With r2SCAN, we obtain for a (01-12) slab of rhombohedral Cs3WMoN5 (cesium tungsten molybdenum nitride) (R3c, No. 161) (remark: may be polar) a surface energy of 0.70 J/m2.
With r2SCAN, we obtain for the (11-1) surface of Y4ZrRuRhN (Cc) a surface energy of 1.40 J/m2.
Calculations on a (001) slab of orthorhombic InGa2AlBi2Sb2 (Pmm2, No. 25) with r2SCAN yield a surface energy of 0.56 J/m2.
With r2SCAN, we obtain for a (010) slab of orthorhombic Li-Mn-Ir compound LiMnIr6 (Pmmm, No. 47) a surface energy of 1.97 J/m2.
Calculations on a (210) slab of cubic Mo4SiO8 (F-43m, No. 216) with r2SCAN yield a surface energy of 1.08 J/m2.
Calculations on a (001) slab of tetragonal Pd-Ag-Au compound PdAgAu (I41/amd, No. 141) with r2SCAN yield a surface energy of 1.32 J/m2.
With r²SCAN+rVV10, we obtain for a (010) slab of monoclinic CuGaTeSe (Cc, No. 9) a surface energy of 0.51 J/m2.
Calculations on a (310) slab of brownmillerite-type Sr2Fe2O5 (Ima2, No. 46) with r2SCAN (remark: may be polar) yield a surface energy of 1.15 J/m2.
With PBEsol, we obtain for a (110) slab of tetragonal Fe6Be3Ga2Si5 (iron beryllium gallium silicide) (P4/mmm, No. 123) a surface energy of 1.85 J/m2.
With r2SCAN, we obtain for a (12-1) slab of triclinic Si16BC14N (P1, No. 1) (remark: may be polar) a surface energy of 3.06 J/m2.
With r²SCAN+rVV10, we obtain for the (110) surface of defect chalcopyrite CdGa2Te4 (I-4) (remark: may be polar) a surface energy of 0.54 J/m2.
Calculations on the (100) surface of RhSnSbO6 (P42nm) with r2SCAN yield a surface energy of 1.60 J/m2.
Calculations on a (320) slab of orthorhombic Ga2SbAs (Pna21, No. 33) with r²SCAN+rVV10 yield a surface energy of 0.67 J/m2.
With r²SCAN+D4, we obtain for a (0001) slab of rhombohedral NbS2 (niobium sulfide) (R-3m, No. 166) a surface energy of 0.15 J/m2.
With r²SCAN+rVV10, we obtain for the (111) surface of Au2Zn3 (Fdd2) (remark: perhaps lowered by a distortion) a surface energy of 1.08 J/m2.
With r2SCAN, we obtain for a (0001) slab of trigonal Sc3Pt2AuSnSb2 (P3m1, No. 156) (remark: may be polar) a surface energy of 1.40 J/m2.
Calculations on a (001) slab of monoclinic PtB5P7O26 (P2, No. 3) with r2SCAN (remark: may be polar) yield a surface energy of 1.84 J/m2.
With r2SCAN, we obtain for a (111) slab of cubic ZrW2O8 (P213, No. 198) a surface energy of 0.61 J/m2.
With r2SCAN, we obtain for a (105) slab of tetragonal Sr6CaBi2F10 (strontium calcium bismuth fluoride) (I4/mmm, No. 139) a surface energy of 0.52 J/m2.
Calculations on a (20-3) slab of monoclinic Tl2Pt3Sb2O12 (C2/m, No. 12) with r²SCAN+rVV10 (remark: may be polar) yield a surface energy of 1.13 J/m2.
Calculations on a (0001) slab of rhombohedral Al6TeO12 (R-3, No. 148) with r2SCAN yield a surface energy of 1.54 J/m2.
Calculations on a (010) slab of orthorhombic Zn5Ga12O2N14 (Pnnm, No. 58) with r2SCAN (remark: may be polar) yield a surface energy of 1.14 J/m2.
Calculations on a (221) slab of cubic V-W compound VW3 (Fm-3m, No. 225) with r2SCAN yield a surface energy of 3.71 J/m2.
Calculations on a (001) slab of tetragonal Sr3LaO4 (strontium lanthanum oxide) (I4/mmm, No. 139) with r2SCAN yield a surface energy of 0.53 J/m2.